First-principles data

Compound  Space group  Case  Functional  Remark  Nitrogen-14 hyperfine interaction tensor eigenvalue closest to zero [MHz]  ¹⁴N principal hyperfine coupling constant (middle by magnitude) [MHz]  Principal ¹⁴N hyperfine coupling constant of largest magnitude [MHz]  Core spin-polarisation contribution to the ¹⁴N Fermi contact term [MHz]
cubic Y₂O₃  -  pair made of oxygen-site nitrogen and oxygen-site nitrogen, charge +2, spin 1, about C2 symmetry, nucleus: N with 1 N at 1.27 Å and 3 Y at 2.36 to 2.58 Å, part of the defect and with the most spin, mean of 2 alike  HSE06  -  -11.5  20.0  23.0  -21.2
hexagonal BN  -  pair made of boron-site beryllium and a vacant boron site, at the measured lattice, charge -1, spin 1/2, about C1 symmetry, nucleus: N with 2 B at 1.39 to 1.41 Å, with the most spin  HSE06  -  23.7  27.1  146  -40.1
beta-Si₃N₄  P6₃/m, #176  silicon-site mercury, charge -1, spin 1/2, about Cs symmetry, nucleus: N with 2 Si at 1.68 to 1.69 Å and 1 Hg at 2.16 Å, with the most spin  HSE06  -  5.65  6.64  79.0  -24.2
wurtzite AlN  -  pair made of aluminum-site zinc and aluminum-site zinc, charge 0, spin 1, about Cs symmetry, nucleus: N with 3 Al at 1.85 to 1.89 Å and 1 Zn at 1.97 Å, 3.24 Å from the atom with the most spin, mean of 2 alike  HSE06  sensitive to the k-mesh  -0.08  -0.13  4.88  -1.60
B1 MgO  -  pair made of oxygen-site nitrogen and a vacant oxygen site, charge +2, spin 1/2, about C2 symmetry, nucleus: N with 6 Mg at 2.07 to 2.22 Å, part of the defect and with the most spin  HSE06  -  -22.5  -24.4  84.0  -36.0
α-GaN  -  pair made of gallium-site lithium and gallium-site zinc, charge -1, spin 1, about Cs symmetry, nucleus: N with 3 Ga at 1.91 to 1.92 Å and 1 Zn at 2.03 Å, 5.32 Å from the atom with the most spin  HSE06  -  2.69  2.72  8.77  -1.96
sinoite (Si₂N₂O)  -  pair made of a nitrogen-on-oxygen antisite and an oxygen-on-nitrogen antisite, charge +1, spin 1/2, about C1 symmetry, nucleus: N with 3 Si at 1.71 to 1.73 Å, 2.76 Å from the atom with the most spin  HSE06  -  -0.42  -0.54  5.48  -1.82